Calculated properties

We ran r2SCAN on SnAuAgIn [I-4m2] and found that its frequency of the lowest Γ-point optical mode (negative values denote imaginary frequencies) is 39.81 1/cm.
We ran PBEsol on L12 VPd3 (ε_biax = +0.8% in the (111) plane) (remark: not the ground state) and found that its frequency of the lowest Γ-point optical mode (negative values denote imaginary frequencies) is 136.1 1/cm.
We ran PET-MAD-S 1.6 (machine-learned potential) on TiNbPt6 [P4/mmm] and found that its frequency of the lowest Γ-point optical mode (negative values denote imaginary frequencies) is 78.50 1/cm.
We ran r2SCAN on BaMg2In2 [I4/mmm] and found that its frequency of the lowest Γ-point optical mode (negative values denote imaginary frequencies) is 69.49 1/cm.
We ran PET-OMat-S (machine-learned potential) on InGa3Al2N6 [P3m1] and found that its frequency of the lowest Γ-point optical mode (negative values denote imaginary frequencies) is 69.56 1/cm, its isotropic average of the lattice thermal conductivity tensor at 300 K is 68.32 W/m-K, its in-plane (⊥ c) lattice thermal conductivity at 300 K is 81.99 W/m-K, its κ_L,c(300 K) is 40.98 W/m-K and its average lattice thermal conductivity of the isotopically pure crystal at 300 K is 71.45 W/m-K.
We ran HSE06 on Hf2MoN3 [Immm] and found that its frequency of the lowest Γ-point optical mode (negative values denote imaginary frequencies) is -127.8 1/cm.
When Ta2V4C3 [P3m1] is calculated with SevenNet-0 (machine-learned potential), the frequency of the lowest Γ-point optical mode (negative values denote imaginary frequencies) is 47.45 1/cm.
When RbAgO2 [C2/c] is calculated with r2SCAN, the frequency of the lowest Γ-point optical mode (negative values denote imaginary frequencies) is 67.19 1/cm, the average ε_∞ is 3.647 and the long-wavelength refractive index n_∞ averaged over polarisation directions is 1.910.
When Na2YbCl4 [I4/mmm] is calculated with r2SCAN, the frequency of the lowest Γ-point optical mode (negative values denote imaginary frequencies) is -89.29 1/cm.
When KC2O2 [C2/m] is calculated with PBEsol, the frequency of the lowest Γ-point optical mode (negative values denote imaginary frequencies) is 65.80 1/cm, the average ε_∞ is 2.523 and the long-wavelength refractive index n_∞ averaged over polarisation directions is 1.588.
When Zr3S5Se [Cm] is calculated with PET-MAD-S 1.6+D3(BJ) (machine-learned potential), the frequency of the lowest Γ-point optical mode (negative values denote imaginary frequencies) is 63.29 1/cm.
We ran PET-OMat-S (machine-learned potential) on Sr4CdHgAs4 [Cm] (ε_biax = -1% in the (001) plane) and found that its frequency of the lowest Γ-point optical mode (negative values denote imaginary frequencies) is 45.98 1/cm.